{"compound": "Ba6RhN2Br3", "space_group": "No. 12", "method": "r2SCAN+rVV10", "average Bader charge of Ba [e]": 1.28, "average Bader charge of Rh [e]": -1.52, "average Bader charge of N [e]": -1.85, "average Bader charge of Br [e]": -0.83}
{"compound": "YTi2TaO8", "space_group": "No. 12", "method": "r2SCAN", "average Bader charge of Y [e]": 2.27, "average Bader charge of Ti [e]": 2.35, "average Bader charge of Ta [e]": 3.05, "average Bader charge of O [e]": -1.25}
{"compound": "C28H14I2N4S12", "space_group": "No. 2", "method": "r2SCAN+rVV10", "average Bader charge of C [e]": 0.00, "average Bader charge of H [e]": 0.09, "average Bader charge of N [e]": -1.31, "average Bader charge of S [e]": 0.28, "average Bader charge of I [e]": 0.30}
{"compound": "PdAg12Au3", "space_group": "No. 123", "method": "r2SCAN", "average Bader charge of Pd [e]": -0.22, "average Bader charge of Ag [e]": 0.11, "average Bader charge of Au [e]": -0.35}